indium gallium oxide (amorphous, 1 In per 2 Ga), 48 Ga atoms, sample 3, generated by quenching, no defect introduced by DFT (r2SCAN) (remark: not checked against measurements; a learned potential made the glass) => standard deviation of the initial-state Ga 1s core-level shift across atoms 0.25 eV, lowest Ga 1s core-electron binding energy (CEBE) shift from the site average in the initial-state picture -0.65 eV, highest initial-state Ga 1s binding energy minus the mean for the same atoms 0.43 eV